Calculated properties

Task: estimate the PET-OMat-S (machine-learned potential) result for La2Rh3Al [R-3m].
Answer: average volume per atom 19.4 Å³ per atom

Q: What does PBEsol give for silver indium selenide (AgInSe2) [R3m]?
A: The density of electronic states g(E) within roughly 0.2 eV on either side of the Fermi level is 0.181 states/eV per atom, the mean Fermi velocity ⟨vF⟩ is 2.844 10⁵ m/s and the energy difference ΔE with respect to the I-42d phase is 65.30 meV atom⁻¹.

Q: What does vdW-DF give for zinc silicate (Zn2SiO4) [I-42m]?
A: The conduction-band effective mass is 0.35 m₀.

Task: estimate the SCAN+rVV10 result for AgSb [Fm-3m].
Answer: average volume per atom 22.9 Å³ per atom

Q: What does AM05 give for VRuPt2 [P4/mmm]?
A: The magnetic moment per atom is 0.06 μ_B/atom.

Task: estimate the LDA result for LaCoIn5 [P4/mmm].
Answer: average volume per atom 22.2 Å³ per atom

Q: What does PBEsol give for ordered AlP0.5As0.5 [C2/m]?
A: The hole eff. mass (directional harmonic avg.) is 0.432 m₀, the Voigt–Reuss–Hill shear modulus is 38.18 GPa, the E_Hill is 97.25 GPa, the νH is 0.274 and the Vickers hardness HV from an empirical formula is 5.765 GPa.

Task: estimate the r²SCAN result for RbLi2F3 [I4/mmm].
Answer: average volume per atom 12.1 Å³ per atom

Task: estimate the r²SCAN+rVV10 result for HfTaN2 [I41/amd].
Answer: density of electronic states g(E) within roughly 0.2 eV on either side of the Fermi level 0.372 states/eV per atom

Task: estimate the HSE06 result for BaRu2AsP [I4mm].
Answer: average volume per atom 20.4 Å³ per atom

Q: What does r²SCAN give for zincblende indium antimonide [F-43m] (ε = +2% along [110], all other strain components zero)?
A: The strain-induced change in total energy is 3.161 meV atom⁻¹ and the uniaxial stress (tension positive) is 1.447 GPa.

Task: estimate the r²SCAN result for CaScAu2Pb2 [P-3m1].
Answer: D_calc 10.15 g/cm^3, mean nearest-neighbour (NN) spacing 2.920 Å, unit-cell edge length a 4.689 Å, lattice constant c 7.679 Å and average of the 7 shortest interatomic distances from the Au site 2.934 Å